DFT results

At the GGA-PBEsol level, Cs2S2Se2SrZn2 (C2/m, #12) shows a mean electronic dielectric constant ε∞ of 4.936 and a static refractive index n(0) averaged over directions of 2.222.

According to BEEF-vdW, ordered WSi0.75Ge1.25 (Imm2, #44) has a N(E) within ~0.4 eV of EF of 0.231 states/eV per atom.

At the r²SCAN level, Ti2Y (R-3m, #166) (with the lattice vectors of YSc2) shows a ρ0λ along c of 45.55 10⁻¹⁶ Ω m².

According to HSE, Mg2Rh (C2/m, #12) has a N(E) within ~0.4 eV of EF of 0.257 states/eV per atom.

According to MACE-MPA-0+D3(BJ) (machine-learned potential), Ba2NbO6Sb (C2/m, #12) has a ΔHf of -2.6 eV/atom.

At the r2SCAN+D3(BJ) level, Se5TeTi3 (P31m, #157) shows a N(E) within ~0.2 eV of EF of 0.288 states/eV per atom.

At the TASK level, MnSnN2 (I-42d) (remark: not the ground state) shows a magnetization M of 1.2 μB/atom.

According to PBEsol+DMFT, Mn2OsSi (Pmmm, #47) has a long-time d-shell moment in the paramagnet (maximum over sites) of 2.596 μB and a max. d-shell μ_inst of 2.964 μB.

According to BLYP, IrPtRh2 (P2/m) has a theoretical electronic band gap of 0.0 eV.

At the mBEEF level, In2PN (P-4m2) shows an enthalpy of mixing ΔH_mix from the F-43m end members InP and InN of 158.1 meV/atom.

At the r²SCAN level, Sc2RuNi (P4/mmm) shows a mean atomic volume of 16 Å^3/atom.

According to HSE, Pt3Rh (Cmmm, #65) has a theoretical electronic band gap of 0.0 eV.